- PtPS (P2₁3), (110) slab, 8.2 Å slab: PET-MAD-S 1.6 (machine-learned potential) surface energy per unit area 0.80 J m-2
- Mn2ZrWO8 (Cmmm), (100) surface, 9.7 Å film: HISS (remark: not the ground state; doubtful: it includes the strain energy of another functional's geometry) surface energy per unit area 1.62 J m-2
- CrMnIrSi (F-43m), (110) slab, 4.1 Å slab: PBEsol+SOC surface energy per unit area 2.68 J m-2
- CaNiRuGe₂ (I-4m2), (100) slab, 4.0 Å slab: PBEsol surface energy per unit area 1.55 J m-2
- Nb2MoGa2 (P4/mbm), (101) surface, 7.8 Å film: HISS (remark: doubtful: it includes the strain energy of another functional's geometry) surface energy per unit area 2.67 J m-2
- Sr₄Sb₂N (I4/mmm), (100) slab, 10.0 Å slab: r2SCAN surface energy per unit area 0.68 J m-2
- Zr2Mo2C3 (R3m), (11-20) surface, 7.9 Å film: r2SCAN surface energy per unit area 2.55 J m-2
- Pt2NiAg (P4/mmm), (110) surface, 7.7 Å film: r2SCAN (remark: doubtful: it includes the strain energy of another functional's geometry) surface energy per unit area 1.84 J m-2
- Hg₄ZnSe₄Te (Imm2), (100) slab, 8.6 Å slab: SCAN+rVV10 (remark: doubtful: it includes the strain energy of another functional's geometry) surface energy per unit area 0.27 J m-2
- Ti₄TaN₄ (I4/m), (100) slab, 13.3 Å slab: HISS (remark: doubtful: it includes the strain energy of another functional's geometry) surface energy per unit area 2.50 J m-2
- AuCu₂NiSn₂ (C2/m), (100) slab, 13.0 Å slab: WC (remark: doubtful: it includes the strain energy of another functional's geometry) surface energy per unit area 1.06 J m-2
- Co₂Pt₂NiAl (C2/m), (010) slab, 7.4 Å slab: vdW-DF-cx (remark: doubtful: it includes the strain energy of another functional's geometry) surface energy per unit area 2.58 J m-2
- Mg₂PbS₃ (P-3m1), (11-20) slab, 7.6 Å slab: PBEsol surface energy per unit area 0.62 J m-2
- Mn3N2 (R-3c), (0001) surface, 6.8 Å film: PBEsol surface energy per unit area 1.52 J m-2
- NbCu₂ (I4/mmm), (101) slab, 10.5 Å slab: PBEsol surface energy per unit area 2.25 J m-2
- PdTe (R3m), (11-20) surface, 16.6 Å film: r2SCAN surface energy per unit area 0.44 J m-2
- CaCuIn (P-62m), (10-10) slab, 19.1 Å slab: PBEsol surface energy per unit area 0.98 J m-2
- LaAg₂Si₂ (I4/mmm), (100) slab, 6.4 Å slab: PET-OMat-S (machine-learned potential) surface energy per unit area 1.19 J m-2
- RuAl₂ (Fddd), (001) slab, 6.6 Å slab: PBEsol surface energy per unit area 2.11 J m-2
- Sr₂ZnPAs (Cmc2₁), (100) slab, 4.2 Å slab: HSE06 (remark: doubtful: it includes the strain energy of another functional's geometry) surface energy per unit area 0.80 J m-2
- Cs₂HgF₆ (Fm-3m), (110) slab, 12.8 Å slab: HSE06 (remark: doubtful: it includes the strain energy of another functional's geometry) surface energy per unit area -0.06 J m-2
- CaZr₄Zn₅ (P4/mmm), (110) slab, 9.5 Å slab: HSE06 (remark: doubtful: it includes the strain energy of another functional's geometry) surface energy per unit area 1.47 J m-2
- Na₂ThAs₂ (P-3m1), (10-11) slab, 13.7 Å slab: PBEsol surface energy per unit area 1.42 J m-2
- FeCo6Ga5 (Cmmm), (010) surface, 12.1 Å film: HSE06 (remark: doubtful: it includes the strain energy of another functional's geometry) surface energy per unit area 1.01 J m-2